Th3Rh3AlGa2 (Amm2) by r2SCAN meta-GGA => electronic density of states near the Fermi level (within about 0.4 eV) 0.604 states/eV per atom, E_mix (ref. ThRhAl and ThRhGa, both P-62m) -3.281 meV atom⁻¹
Cd2Zn2Te3Se (R3m) by MACE-MPA-0+D3(BJ) (machine-learned potential) => bulk modulus B_0 45 GPa